CsOH·3H₂O (No. 14), substitutional K on the Cs site, in the growth that favours it most | r2SCAN+rVV10 with HSE06 band edges | formation energy with the Fermi level at midgap: 0.26 eV
Sr2Zr3O8 (C2/m), Cl on O's site, site 4i at 0.4 0 0.55, in the growth that favours it most | r2SCAN with HSE06 band edges (remark: further charges may be stable) | formation energy with the Fermi level at midgap: -0.54 eV
Zn₂AlO₂N (No. 36), Zn monovacancy, in equilibrium with the phases into which the crystal would decompose | r2SCAN with HSE06 band edges (remark: further charges may be stable) | formation energy with the Fermi level at midgap: 4.30 eV
Hg₂BeTe₃ (No. 36), Te monovacancy, site 8b at 0.15 0.19 0.39, in the growth that favours it most | r2SCAN+rVV10 with HSE06 band edges | formation energy with the Fermi level at midgap: 1.22 eV